First-principles data

AgInSi [I4mm] by DFT (PBE) → N(E) within ~0.2 eV of EF 0.424 states/eV per atom, ⟨vF⟩ 10.09 10⁵ m/s
CSi7 [P-43m] by GFN1-xTB (tight binding) → N(E) within ~0.2 eV of EF 0.200 states/eV per atom, G_VRH 51.77 GPa, Young's modulus (Voigt–Reuss–Hill average) 133.5 GPa, elastic tensor component C11 154.3 GPa, elastic tensor component C12 81.62 GPa, elastic tensor component C44 65.65 GPa
FePd [C2/m], on the lattice of NiFe by DFT (PBEsol) → N(E) within ~0.2 eV of EF 0.847 states/eV per atom, ⟨vF⟩ 3.094 10⁵ m/s, spin polarization around the Fermi energy -9.34 %, largest on-site spin moment 2.493 Bohr magnetons; vs experiment: unstrained FePd (CuAuI type, P4/mmm): ordered moment = 2.85 μB (for Fe)
Al2NAs [P3m1], on the lattice of Al2NP by PBE+D4 → N(E) within ~0.2 eV of EF 0.287 states/eV per atom
HfO6Pb2Ta [P4/mmm] by DFT-LDA → N(E) within ~0.2 eV of EF 0.332 states/eV per atom
AlGaMnS4, 2D form, +3% uniaxial strain in its plane, at right angles to a shortest lattice vector by DFT (PBEsol) → N(E) within ~0.2 eV of EF 0.245 states/eV per atom, spin polarization around the Fermi energy 21.21 %, largest on-site spin moment 3.969 Bohr magnetons
B2CoFe [Amm2], +2% uniaxial strain along [100], other dimensions held by DFT (PBE) → N(E) within ~0.2 eV of EF 0.656 states/eV per atom, ⟨vF⟩ 1.943 10⁵ m/s, spin polarization around the Fermi energy -29.15 %, largest on-site spin moment 0.969 Bohr magnetons, energy relative to the unstrained structure 4.221 meV atom⁻¹, uniaxial tensile stress (negative in compression) 8.293 GPa
FeNbO6Pb2 [P4/mmm], +3% shear strain between [001] and [100] by DFT (PBEsol) → N(E) within ~0.2 eV of EF 0.320 states/eV per atom, spin polarization around the Fermi energy -48.87 %, largest on-site spin moment 2.924 Bohr magnetons, energy relative to the unstrained structure 2.758 meV atom⁻¹, shearing stress (τ) 2.377 GPa; vs experiment: unstrained PbFe0.5Nb0.5O3 (alloy, rhombohedral perovskite, R3): ordered moment = 0.8 μB (polycrystal, for Fe, 77 K, neutron diffraction)
α-Ti [P63/mmc] by r2SCAN meta-GGA → N(E) within ~0.2 eV of EF 0.900 states/eV per atom, ⟨vF⟩ 3.167 10⁵ m/s
NbO5W [I4mm] by PW91 → N(E) within ~0.2 eV of EF 0.275 states/eV per atom
ordered CdS0.5Se0.5 [Amm2] by DFT-LDA → N(E) within ~0.2 eV of EF 0.081 states/eV per atom
NiPtSi2 [Pmn21], -1.2% uniaxial strain along [100] by DFT (PBEsol) → N(E) within ~0.2 eV of EF 0.284 states/eV per atom, energy relative to the unstrained structure 0.948 meV atom⁻¹, uniaxial tensile stress (negative in compression) -1.631 GPa
Ni3Pd3Sn2 [Pm] by DFT (PBE) → N(E) within ~0.2 eV of EF 0.553 states/eV per atom
NbS4Sn [P3m1] by r2SCAN+D3(BJ) → N(E) within ~0.2 eV of EF 0.375 states/eV per atom
PdPtSn8 [C222], -1% uniaxial strain along [100] by SCAN → N(E) within ~0.2 eV of EF 0.329 states/eV per atom
GeMoSi [I4mm], +2.4% biaxial strain in the (110) plane by r2SCAN+rVV10 → N(E) within ~0.2 eV of EF 0.111 states/eV per atom
Ge2Ni3PdSi2 [Pm], -1.5% biaxial strain in the (001) plane by PW91 → N(E) within ~0.2 eV of EF 0.294 states/eV per atom
AlFe3Si [Pm-3m] by DFT (PBE) (remark: doubtful) → N(E) within ~0.2 eV of EF 0.597 states/eV per atom, spin polarization around the Fermi energy 0.58 %
ordered W0.5Mo1.5IrPt [Pmm2] by AM05 → N(E) within ~0.2 eV of EF 0.512 states/eV per atom
MoS2TaTe2 [P3m1], +2.4% biaxial strain in the (0001) plane by r2SCAN meta-GGA → N(E) within ~0.2 eV of EF 0.515 states/eV per atom
AuTe2Tl [I-4m2], -2.25% biaxial strain in the (001) plane by PBEsol+D4 (remark: doubtful: the average over energy may be far from the value at the Fermi level itself, and can even change the other way) → N(E) within ~0.2 eV of EF 0.454 states/eV per atom
AlGaNSb [P3m1], on the lattice of GaAlNAs by LAK → N(E) within ~0.2 eV of EF 0.283 states/eV per atom, ⟨vF⟩ 5.241 10⁵ m/s
AlB2-type B2Ta, +1.5% biaxial strain in the (0001) plane by DFT-LDA → N(E) within ~0.2 eV of EF 0.300 states/eV per atom, ⟨vF⟩ 9.264 10⁵ m/s, energy relative to the unstrained structure 7.214 meV atom⁻¹, mean in-plane normal stress in the tension-positive convention 8.839 GPa
CoO6Sr2Te [I4/m] by PW91+U (remark: doubtful: the run may have ended in a false, metastable or unconverged electronic or spin state) → N(E) within ~0.2 eV of EF 0.449 states/eV per atom, spin polarization around the Fermi energy -99.99 %
CuMgS2 [P-4m2] by DFT (PBEsol) → N(E) within ~0.2 eV of EF 0.801 states/eV per atom, ⟨vF⟩ 2.547 10⁵ m/s
γ-AlTi by SCAN → N(E) within ~0.2 eV of EF 0.759 states/eV per atom, ⟨vF⟩ 4.198 10⁵ m/s, total energy with respect to the CuPt structure type -226.7 meV atom⁻¹
C3Hf2NZr2 [R3m] by r2SCAN meta-GGA → N(E) within ~0.2 eV of EF 0.146 states/eV per atom
HfReS2Se2, 2D form by DFT-LDA → N(E) within ~0.2 eV of EF 0.287 states/eV per atom
beta-tin Si by r2SCAN meta-GGA → N(E) within ~0.2 eV of EF 0.329 states/eV per atom, ⟨vF⟩ 13.14 10⁵ m/s, G_VRH 52.07 GPa, Young's modulus (Voigt–Reuss–Hill average) 134.8 GPa, total-energy difference E − E_Cmcm 324.4 meV atom⁻¹, Poisson's ratio (Hill) 0.295; vs experiment: Si (Fd-3m): shear modulus = 66.2 GPa, Young's modulus = 161 GPa (polycrystal, polysilicon); Si (phase not stated): Poisson's ratio = 0.22 (isotropic average)
L12 FePd3 by vdW-DF → N(E) within ~0.2 eV of EF 0.842 states/eV per atom, ⟨vF⟩ 2.773 10⁵ m/s, spin polarization around the Fermi energy -50.81 %, largest on-site spin moment 3.352 Bohr magnetons; vs experiment: ordered moment = 2.86 μB (Cu3Au type, for Fe)
AgAuSn8 [C222], +0.75% biaxial strain in the (001) plane by DFT (PBEsol) (remark: doubtful) → N(E) within ~0.2 eV of EF 0.473 states/eV per atom, energy relative to the unstrained structure 0.803 meV atom⁻¹
TaMoSSe3 [P3m1] by DFT-LDA → N(E) within ~0.2 eV of EF 0.451 states/eV per atom